First-principles data

Within r²SCAN+rVV10, WMo₂Te₆ (space group C2/m) is found to have a mean distance between the tungsten site and the 10 closest atoms of 2.928 Å.